Computed values

| crystal | symmetry | case | observed | method | remark | result |
|---|---|---|---|---|---|---|
| orthorhombic F2 Mo3 O7 | Amm2, No. 38 | wavelength: 555, thickness: 200 | - | PBEsol | - | least plasma energy over polarisations 2.20 eV; ratio of the second-greatest to the greatest of the three principal plasma energies 0.75; width of the clear window above the lowest plasmon 0.80 eV; reflectance at 555 nm 12 %; plasmonic quality −ε1/ε2 at 555 nm 0.00; lightness L* 41 |
| hexagonal Ca2 O4 Sn1 | P-62m, No. 189 | temperature: 300 | - | Boltzmann equation in the hybrid HSE06 | - | mean lattice thermal conductivity in HSE06 at 300 K 3.69 W/(m K); lattice thermal conductivity in its worst direction at 300 K by the Boltzmann equation in HSE06 2.37 W/(m K); ratio of the best direction's lattice thermal conductivity to the worst's at 300 K by the Boltzmann equation in HSE06 2.67; mean width of the phonons, as a share of their frequency, in HSE06 at 300 K 3.4 %; share of the lattice thermal conductivity that is tunnelling between modes at 300 K by the Boltzmann equation in HSE06 17.35 % |
| Sr4Bi3Te | Im-3m | (321) surface | - | r²SCAN+rVV10 | - | surface energy 0.44 J/m2 |
| rhombohedral Hf1 Ir1 Pt1 Sb2 Sc1 | R3m, No. 160 | - | - | r²SCAN+rVV10 | - | calculated least direct gap 1.27 eV |
| tetragonal Cd1 Cs4 In2 Si20 | P4$_{2}$/mmc, No. 131 | - | - | HSE06 | - | calculated least direct gap 1.15 eV; calculated band gap with spin-orbit coupling 0.99 eV; density 3.88 g/cm³; energy above competing phases 11 meV/atom |
| vysotskite (PdS) | P42/m | - | - | HSE06 | - | net magnetic moment 0.00 μB/atom |
| KCa3Nb4O12 | Im-3 | - | - | r2SCAN | - | net magnetic moment 0.00 μB/atom |
| cubic Be2 Ir1 Ta1 | F-43m, No. 216 | - | - | HSE06 | - | volume 12.7 Å³/atom |
| monoclinic Mg1 Na2 Nb4 O8 | P2/m, No. 10 | - | - | HSE06 | - | volume 10.9 Å³/atom |
| Sc2S3 | Cmc21 | - | - | r2SCAN | - | electronic permittivity by r2SCAN 7.21 |
| cubic Ba2 O9 Ru3 | I23, No. 197 | - | - | r2SCAN | - | largest atomic moment 1.29 μB; magnetisation 0.00 T; size of the spin polarisation at Fermi level 0.00 %; lead of parallel spins over the best other order -112 meV per magnetic atom |
| Mg5Hg3 | P63/mcm | - | - | r2SCAN | - | width of the hyperbolic range of photon energy 0.00 eV; chroma C* 1; lightness L* 91; redness a* 0.00; yellowness b* -1; least plasma energy over polarisations 5.15 eV |
| orthorhombic Bi1 Cs2 Sb1 | P2$_{1}$2$_{1}$2$_{1}$, No. 19 | - | - | r²SCAN+rVV10 | - | volume 47.9 Å³/atom |
| monoclinic Cu2 O11 Ta4 | C2/c, No. 15 | (10-1) surface | - | r²SCAN+U | - | ionization energy 6.09 eV |
| hexagonal Sn1 Te1 | P6$_{3}$mc, No. 186 | (11-22) surface | - | r²SCAN+rVV10 | - | surface energy 0.39 J/m2 |
| trigonal Mo1 S1 Se1 | P-3m1, No. 164 | - | - | r²SCAN+D4 | - | density 5.89 g/cm³; energy above competing phases 11 meV/atom |
| monoclinic Sb2 Te3 | C2/m, No. 12 | - | Sb2 Te3 (R-3m): thermal conductivity 1.63 W/(m K) (300 K, p-type) | Boltzmann equation in r²SCAN+rVV10 | - | share of the lattice thermal conductivity that is tunnelling between modes at 300 K by the Boltzmann equation in r2SCAN 10.00 %; ratio of the best direction's lattice thermal conductivity to the worst's at 300 K by the Boltzmann equation in r2SCAN 2.97; lattice thermal conductivity in its worst direction at 300 K by the Boltzmann equation in r2SCAN 0.63 W/(m K); mean width of the phonons, as a share of their frequency, at 300 K by the Boltzmann equation in r2SCAN 2.83 %; mean lattice thermal conductivity at 300 K by the Boltzmann equation in r2SCAN 1.18 W/(m K) |
| CeMnO3 | Pnma | - | - | r2SCAN | - | formation energy -2.98 eV/atom |
| tetragonal As1 Na7 | P4/mmm, No. 123 | - | - | r2SCAN | - | volume 29.7 Å³/atom |
| MgIr8Al7 | Pm-3m | - | - | r2SCAN | - | density 13.47 g/cm³; energy above competing phases -5 meV/atom; cohesive energy 6.25 eV/atom; states at Fermi level 0.10 per eV per atom |
| BeIn4Se7 | C2 | (101) surface | - | r2SCAN | - | ionization energy 6.37 eV |
| cubic Li1 Mg1 Sn1 | F-43m, No. 216 | - | - | r2SCAN | - | least plasma energy over polarisations 5.70 eV; ratio of the second-greatest to the greatest of the three principal plasma energies 1; share of sunlight that a flat surface absorbs 37 %; transmittance of daylight through a film 10 nm thick 79 %; plasmonic quality −ε1/ε2 at 633 nm 0.38; reflectance at 633 nm 29 % |
| monoclinic Bi1 Sb7 Zn4 | P2$_{1}$, No. 4 | temperature: 300 | - | r²SCAN+rVV10 | - | lattice thermal conductivity in its best direction at 300 K by the Boltzmann equation in r2SCAN 5.36 W/(m K); mean lattice thermal conductivity with one isotope of each element at 300 K by the Boltzmann equation in r2SCAN 4.90 W/(m K); share of the heat-carrying phonons' scattering that is by four-phonon collisions at 300 K by the Boltzmann equation in r2SCAN 9.1 %; free path beyond which half of the heat is carried at 300 K by the Boltzmann equation in r2SCAN 191.4 nm; lattice thermal conductivity along a at 300 K by the Boltzmann equation in r2SCAN 5.28 W/(m K); lattice thermal conductivity along b at 300 K by the Boltzmann equation in r2SCAN 4.08 W/(m K) |
| orthorhombic N1 V3 | Cmc2$_{1}$, No. 36 | - | - | r2SCAN | - | formation energy -0.74 eV/atom |
| triclinic Ba1 Bi2 F10 O1 | P1, No. 1 | treated as non-magnetic | - | r²SCAN+rVV10 | - | calculated least direct gap 2.43 eV |
| monoclinic Ca1 In1 Sc1 Sr1 Te4 | P2/m, No. 10 | - | - | r2SCAN | - | shear modulus 22 GPa; Young's modulus 55 GPa |
| orthorhombic Cr1 Ni2 O8 W1 | Amm2, No. 38 | - | - | r2SCAN | - | volume 12.0 Å³/atom |
| orthorhombic Ga2 Ge1 Mg1 N4 | Pmn2$_{1}$, No. 31 | - | - | Slack's formula on r²SCAN's elastic constants | - | lattice thermal conductivity at 300 K by Slack's formula 15.2 W/(m K) |
| orthorhombic Ba1 K4 O12 U3 | Fmm2, No. 42 | - | - | r²SCAN+rVV10 with independent particles and HSE06's gap, where absorption reaches 1 per μm | by direct transitions alone, 0.72 eV above the indirect gap | photon energy at which absorption reaches 1 per μm 4.64 eV |
| trigonal Cu3 O2 Rb1 | P-3m1, No. 164 | temperature: 300 | - | Boltzmann equation in PET-MAD, on a structure that the potential relaxed and DFT didn't | - | mean lattice thermal conductivity at 300 K by the Boltzmann equation in a learned potential 1.15 W/(m K); lattice thermal conductivity in its best direction at 300 K by the Boltzmann equation in a learned potential 1.45 W/(m K); lattice thermal conductivity in its worst direction at 300 K by the Boltzmann equation in a learned potential 0.54 W/(m K); ratio of the best direction's lattice thermal conductivity to the worst's at 300 K by the Boltzmann equation in a learned potential 2.66; mean lattice thermal conductivity with one isotope of each element at 300 K by the Boltzmann equation in a learned potential 1.16 W/(m K); mean width of the phonons, as a share of their frequency, at 300 K by the Boltzmann equation in a learned potential 7.14 % |
| orthorhombic Cd1 In3 P5 Sn1 | C222$_{1}$, No. 20 | (011) surface | - | r²SCAN+rVV10 | - | ionization energy 5.44 eV |
| hexagonal Co1 Cu1 O2 | P6$_{3}$/mmc, No. 194 | temperature: 300 | - | Boltzmann equation in PET-MAD, on a structure that the potential relaxed and DFT didn't | - | share of the lattice thermal conductivity that is tunnelling between modes at 300 K by the Boltzmann equation in a learned potential 0.00 %; share of the heat-carrying phonons' scattering that is by four-phonon collisions at 300 K by the Boltzmann equation in a learned potential 7.0 %; free path beyond which half of the heat is carried at 300 K by the Boltzmann equation in a learned potential 138.5 nm; lattice thermal conductivity along a at 300 K by the Boltzmann equation in a learned potential 102.72 W/(m K); lattice thermal conductivity along b at 300 K by the Boltzmann equation in a learned potential 102.72 W/(m K); lattice thermal conductivity along c at 300 K by the Boltzmann equation in a learned potential 89.99 W/(m K) |